Simulation summary

| compound | case | functional | magnetization M [μB per atom] |
|---|---|---|---|
| Br₄CoCr₃S₄ | freestanding sheet | DFT (PBEsol) | 0.75 |